Simulation summary

With r2SCAN meta-GGA, we obtain for an O atom (bonded to 1 In, 1 Ga and 2 Zn; 3.09 Å from the defect) at interstitial H (charge -1; as H on metal; nearest metals Zn at 1.7 Å, Zn at 1.9 Å, Zn at 2.1 Å, Ga at 2.7 Å and Zn at 2.7 Å) in amorphous InGaZnO4 of low density (5.53 g/cm³) (remark: such values missed their lab check; a learned potential made the glass; usually not the lowest form at this charge) a quadrupole coupling C_Q of ¹⁷O of 2.21 MHz and a field-gradient asymmetry η of 0.70.